[ωB97M-V/SMD//B3LYP-D4] the aqueous cleavage of the Si-N bond of Si(NH2)2(OH)-NHSiH3 (a cluster model of silicon nitride) by HF2⁻, 3 further explicit waters, etchant at 1 mol/L, associative path (remark: this method missed its lab check; probably overstates the barrier, as another protonated group would leave first; ωB97M-V's Si-N barriers are far below those from measured etch rates): gas-phase electronic part of the Gibbs energy barrier at 25 °C = 52.1 kJ/mol, continuum solvation part of the Gibbs energy barrier at 25 °C = 26.4 kJ/mol, zero-point part of the Gibbs energy barrier at 25 °C = -2.7 kJ/mol, thermal enthalpy part of the Gibbs energy barrier at 25 °C = -2.9 kJ/mol, entropic (-TΔS) part of the Gibbs energy barrier at 25 °C = 9.0 kJ/mol
[harmonic transition-state theory on rev-vdW-DF2] HCl* dissociation to Cl* and H* on the Si-terminated TaSi2(10-12) surface (remark: this method missed its lab check on barriers): log10 of the forward rate constant in s⁻¹ (200 °C) = 11.1, log10 of the forward rate constant in s⁻¹ (300 °C) = 11.2, log10 of the forward rate constant in s⁻¹ (400 °C) = 11.2, log10 of the backward rate constant in s⁻¹ (300 °C, per site at unit coverages) = 0.1, log10 of the reaction probability per collision from the gas (300 °C) = -0.9
[HISS] unsaturated bond on a C atom bonded to three Si atoms, close to the interface of SiO2 on the polar faces of 4H-SiC, model 4, 1.0 Å into the 4H-SiC from interface 2, the C face, (000-1), of 4H-SiC against SiO2 (remark: one site in one model; the same calculation in HSE06 failed its lab check): transition level above valence band of 4H-SiC (0/-1) = 2.10 eV
[r²SCAN+rVV10] amorphous Si2N2O surface bearing 1.7 NH2 groups, 3.4 OH groups and 3.4 NH groups per square nanometer, etch step (*NH)(*O)SiF2 + HF(g) + H2O(g) → (*O)SiF3···*NH2 + H2O(g) (HF adding across the Si-N back bond, with H2O as the proton's relay; once the site has reacted with 1 HF), at the Si that starts bonded to F at 1.58, F at 1.60, O at 1.62 and N at 1.68 Å, 1.18 nm² cell (remark: its edge-sharing tetrahedra may be unusually reactive; one patch of a glass that a learned potential made; one site of one small amorphous model; other bonds change too; the surface is metastable, as it has a lower form): highest occupied level of the slab (after the step, with any gaseous product gone, relative to vacuum) = -6.08 eV, lowest unoccupied level of the slab (after the step, with any gaseous product gone, relative to vacuum) = -1.62 eV, change in the cell's outward dipole (after the step, with any gaseous product gone, from the surface before the step) = -0.38 e Å
[LC-ωPBE-D3(BJ)/SMD//B3LYP-D4] Si–C bond cleavage by aqueous F⁻ in the low-k organosilicate cluster model Si(CH3)3-CH3, 3 further explicit waters, etchant at 1 mol/L, direct path with no adduct (remark: this method missed its lab check; B3LYP-D4 and ωB97M-V disagree, so the saddle may be misplaced): Gibbs energy barrier at 25 °C (largest rise from the reactants or any minimum reached first) = 214.1 kJ/mol, log10 of the Eyring rate per bond in s⁻¹ (25 °C, 1 mol/L of etchant) = -24.7
[PBEsol on HSE06 geometries] amorphous Al2O3 on amorphous In3GaZn2O8, O vacancy with added NH (charge 0; 1.1 Å into the amorphous In3GaZn2O8 from the interface; nearest its centre are N at 0.5 Å, H at 0.5 Å and Ga at 2.1 Å) in a stack (remark: atoms' shifts narrowly missed their lab check; one small model of the interface): initial-state Ga 2p binding-energy shift caused by the defect (one atom 3.4 Å from the defect's centre) = 0.12 eV, initial-state O 1s binding-energy shift caused by the defect (one atom 3.5 Å from the defect's centre) = -0.07 eV, initial-state Zn 2p binding-energy shift caused by the defect (one atom 3.5 Å from the defect's centre) = 0.00 eV, initial-state O 1s binding-energy shift caused by the defect (one atom 3.7 Å from the defect's centre) = -0.02 eV, initial-state In 3d binding-energy shift caused by the defect (one atom 3.7 Å from the defect's centre) = 0.04 eV
[r²SCAN+rVV10//rev-vdW-DF2] CH4 adsorbed on the nitrogen-terminated (10-11) face of epsilon-phase TaN (remark: the same calculation in rev-vdW-DF2 missed its lab check on binding energies): harmonic free energy of adsorption at 10 Pa (200 °C) = 0.44 eV, harmonic free energy of adsorption at 10 Pa (300 °C) = 0.64 eV, harmonic free energy of adsorption at 10 Pa (400 °C) = 0.83 eV
[r²SCAN on HSE06 geometries] 3C-SiC, boron on the carbon site, 3C polytype, charge 0, spin 1/2, about C1 symmetry, nucleus: C with 4 Si at 1.89 to 1.91 Å, 3.04 Å from the atom with the most spin (remark: in a test radical the isotropic part was over 25% off the all-electron value): isotropic ¹³C hyperfine coupling a = 17.2 MHz, axial ¹³C hyperfine coupling b (A∥ = a + 2b) = 7.08 MHz
[r²SCAN+rVV10//rev-vdW-DF2] MoOI on Mo(321) (remark: the same calculation in rev-vdW-DF2 missed its lab check): adsorption energy (negative if bound) = -7.68 eV, formation energy (against Mo(s), HI(g), H2O(g) and H2(g)) = -4.45 eV
[PBEsol ΔSCF on r²SCAN+rVV10 geometries] adsorbate-free Rh(111), O atom (in OS; bonded to S) of reacted SOCl2 (split into OS (on Rh) and 2 × Cl (on Rh)), coverage 1.01 per nm² (remark: other products may be lower): core-level O 1s binding energy (from the Fermi level, calibrated to one measured line) = 530.03 eV
[r²SCAN+rVV10//rev-vdW-DF2] scission of HCO* into CO* and H* on the (011) face of PtSi terminated by Si (axes b < a < c) (remark: not checked against measurements): reaction energy (each species adsorbed separately) = -0.04 eV
[RPBE//rev-vdW-DF2] the reaction Co(iPr-dad)2* → Co(CH3CH(CH3)NCHCHNC(CH3)CH3)(iPr-dad)* + H* on Al/Co-terminated CoAl(110), iPr-dad: 1,4-diisopropyl-1,4-diazabutadiene (remark: the program warned about an electronic state; the reactant is unbound in this method, so this means little): activation barrier from the adsorbed reactant = 0.38 eV
[scalar-relativistic ωB97M-V] an isolated pair of neutral Sn and Pt atoms, lowest electronic state found, head-on collision, by centre-of-mass energy (remark: not checked against measurements): distance of closest approach (at 1000 eV) = 0.757 Å, distance of closest approach (at 3000 eV) = 0.558 Å
[HSE06 on r²SCAN geometries] amorphous In-Ga-Zn oxide (In:Ga:Zn = 1:4:1), O atom (bonded to 3 Ga; 3.51 Å from the defect) at interstitial H (charge +1; as a hydroxyl; nearest metals Ga at 2.5 Å, In at 2.7 Å, Ga at 2.8 Å, In at 3.1 Å and Ga at 3.2 Å) (remark: such values missed their lab check; a learned potential made the glass): quadrupole coupling C_Q of ¹⁷O = 6.78 MHz
[CCSD(T)//ωB97X-D3(BJ)] the gas-phase dissociative electron attachment e⁻ + ZrCpF → ZrF + Cp⁻ (remark: not checked against measurements; a ground state's spin is unsure): thermochemical threshold energy at 0 K = 2.79 eV
[LC-ωPBE-D3(BJ)/SMD//B3LYP-D4] aqueous-phase process SiF2(NH2)(NHSiH3) + H3PO4 → SiH3(NH2) + SiF2(NH2)(OP(O)(OH)2), undissociated molecules at 1 mol/L in pure water, no explicit solvent (remark: checked against only a few measurements): Gibbs energy of reaction at 25 °C = -17.1 kJ/mol
[ωB97M-V//r²SCAN+rVV10] AlMe2Cl adsorbed on bare Ge(100), with buckled dimers (p(2×2)), coverage 0.78 per nm², intact (remark: the same calculation in r2SCAN+rVV10 missed its lab check; counts from the monomer, though the vapour can be largely dimers; at best metastable, as a reacted form is lower in r2SCAN+rVV10): adsorption energy (negative if bound) = -1.57 eV
[PW6B95-D3(BJ)//ωB97X-D3(BJ)] product complex of the gas-phase ligand exchange Ru(C2H5)Cp(CO)2 + AlH3 → RuHCp(CO)2 + AlH2(C2H5), singlet (remark: not checked against measurements): enthalpy at 298 K relative to the separated reactants = -120.8 kJ/mol
[r²SCAN+rVV10] Ag(111) with 0.9 Br per nm² on its terrace, etch step *AgBr + *Br → AgBr2(g) (the Ag is an adatom, and takes Br from the terrace), 1.15 nm² cell: zero-point correction to the activation barrier = -0.01 eV
[harmonic transition-state theory on optB88-vdW//rev-vdW-DF2] the reaction CH3CHO* → CH3CO* + H* on Ir(211) (remark: the same calculation in rev-vdW-DF2 missed its lab check on barriers): log10 of the forward rate constant in s⁻¹ (200 °C) = 12.7, log10 of the forward rate constant in s⁻¹ (300 °C) = 12.7, log10 of the forward rate constant in s⁻¹ (400 °C) = 12.7, log10 of the backward rate constant in s⁻¹ (300 °C, per site at unit coverages) = 4.5, log10 of the reaction probability per collision from the gas (300 °C) = 0.0
[r²SCAN+rVV10] Ru(0001)-p(2×2)-O (θ = 1/4, hcp sites), surface O atom (bonded to Ru, and to C of the adsorbate; 0.8 Å above the adsorbate-free surface's top heavy atom) beside reacted PhSH (split into C6H5S (on O and Ru) and H (on Ru)), coverage 0.99 per nm² (remark: other products may be lower): bond length O-Ru = 1.98 Å, bond length O-C (to the adsorbate) = 1.39 Å
[ωB97M-V//ωB97X-D3(BJ)] gaseous Ru(CO)(PMe3), name: carbonyl(trimethylphosphine)ruthenium (remark: a ground state's spin is unsure): Ru 4d share of the orbital emptied by vertical ionization = 78 %, Ru 5s share of the orbital emptied by vertical ionization = 17 %, root-mean-square radius of the orbital emptied by vertical ionization = 1.4 Å
[HSE06 on r²SCAN geometries] amorphous In-Ga-Zn oxide (In:Ga:Zn = 1:3:2), O atom (neighbours Ga at 1.93 Å (which has 5 O), Ga at 1.93 Å (5 O), In at 2.09 Å (5 O); 3.69 Å from the defect) at an O vacancy (charge +1; the missing O was bonded to 1 In, 1 Ga and 1 Zn; nearest metals In at 2.3 Å, Zn at 2.3 Å, Ga at 2.6 Å, Zn at 3.2 Å and Ga at 3.6 Å) (remark: a learned potential made the glass; it may ionize in a larger cell; this form is never the stable one in HSE06): net s spin on the atom (in its PAW sphere) = 0.007 electrons, net p spin on the atom (in its PAW sphere) = 0.064 electrons
[r2SCAN] Cu [Fm-3m, no. 225], free-standing 2.27 nm thick (111) film, 11 atomic layers, 300 K, current along [10-1], by projection on atomic spheres: share of the ballistic conductance (layer 1 from the top) = 9.5 %, share of the ballistic conductance (layer 2 from the top) = 8.8 %, share of the ballistic conductance (layer 3 from the top) = 9.1 %, share of the ballistic conductance (layer 4 from the top) = 9.0 %, share of the ballistic conductance (layer 5 from the top) = 9.1 %, share of the ballistic conductance (layer 6 from the top) = 9.1 %